Simulation summary

BiCu2In3Te4 (space group I-4m2) by HSE06 → ΔEf -0.34 eV per atom
Mg5SrP4 (space group P-3m1) by LAK → mean atomic volume 21.3 Å3/atom
SiAsH (space group P213) by r2SCAN → total magnetic moment per atom 0.00 μB/atom
double perovskite FeCoSr2O6 (space group Fm-3m) by r²SCAN+U → ρ 5.68 g/cc, DOS(EF) 0.14 per eV per atom